r2SCAN+rVV10 run on clean Cu(111), surface Cu atom (bonded to 9 Cu, and to I of the adsorbate; 0.1 Å above the adsorbate-free surface's top heavy atom) beside intact adsorbed HI, θ = 1.14 nm⁻² (remark: at best metastable, as a reacted form is lower) finished: shortest bond length Cu-Cu = 2.53 Å, longest bond length Cu-Cu = 2.54 Å, bond length Cu-I (to the adsorbate) = 2.73 Å